[DFT (PBEsol)] GdPd3 (Pm-3m), +1.6% biaxial strain parallel to (110), zero out-of-plane strain: mean carrier speed at the Fermi energy = 4.725 10⁵ m/s, largest atomic spin magnetic moment = 6.807 Bohr magnetons, E_strained − E_unstrained = 8.175 meV/atom, average in-plane stress (tensile positive) = 4.849 GPa